Calculated properties

We ran r2SCAN on CoBa2PO6 (No. 225) ((111)-layered antiferromagnetic order) and found that its volume is 11.7 Å³/atom.

We ran RPA@r2SCAN on Sn3MgO4 (No. 107) and found that its formation energy is -1.67 eV/atom.

We ran PBEsol on α-cadmium diphosphide and found that its hole mass (harmonic mean over directions) is 0.535 m_e.

We ran r2SCAN+SOC on RhTi2 (No. 139) (10 GPa) and found that its density of states within about 0.2 eV of the Fermi level is 0.383 states/eV per atom and its mean Fermi velocity is 4.907 10⁵ m/s.